DFT results

With DFT-HSE06, we obtain for the complex formed by Zn replacing Al and C replacing N (ZnAl–CN) in wurtzite AlN in P6_3mc, No. 186 (charge -1, spin 1/2, about C3v symmetry, nucleus: N with 3 Al at 1.85 to 1.86 Å and 1 Zn at 2.00 Å, 3.3 Å from the atom with the most spin, mean of 3 alike) a ¹⁴N isotropic hyperfine coupling constant of 4.72 MHz, an axial part b of the ¹⁴N hyperfine interaction (A∥ = a_iso + 2b) of 2.30 MHz, a CQ(¹⁴N) of 0.59 MHz, a η of 0.57, a N↑ − N↓ in the atom's Voronoi cell of 0.042 electrons and a Ns↑ − Ns↓ in the atom's PAW sphere of 0.002 electrons.
With DFT-HSE06, we obtain for Ru replacing Ga (RuGa) in hexagonal GaN (charge -1, spin 2, about Cs symmetry, nucleus: N with 3 Ga at 1.90 Å and 1 Ru at 2.15 Å, 2.15 Å from the atom with the most spin, mean of 2 alike) (remark: the ground state is unsure) a ¹⁴N isotropic hyperfine coupling constant of 4.83 MHz, an axial part b of the ¹⁴N hyperfine interaction (A∥ = a_iso + 2b) of 0.76 MHz, a CQ(¹⁴N) of -0.93 MHz, a η of 0.31, a N↑ − N↓ in the atom's Voronoi cell of 0.159 electrons and a Ns↑ − Ns↓ in the atom's PAW sphere of 0.007 electrons.